First-principles data

| Crystal | System | Theory | Remark | E_T,vert(0→-1) − E_V(GaN) [eV] | Lattice relaxation energy following the vertical 0 → -1 transition [eV] | E_T,vert(-1→0) − E_V(GaN) [eV] | Lattice relaxation energy following the vertical -1 → 0 transition [eV] | ΔQ = (Σ m_i ΔR_i²)^½ between charge states 0 and -1 [amu^½ Å] |
|---|---|---|---|---|---|---|---|---|
| HfO₂/GaN(0001) interface with a nearby nitrogen vacancy | 4.1 Å into the GaN from interface 1 (Ga-face (0001) GaN against HfO₂), site bonded to 4 Ga | HSE06 hybrid DFT | one site in one model; a metastable level; this method missed its lab check; includes rebonding | 3.80 | 0.77 | 2.23 | 0.80 | 7.1 |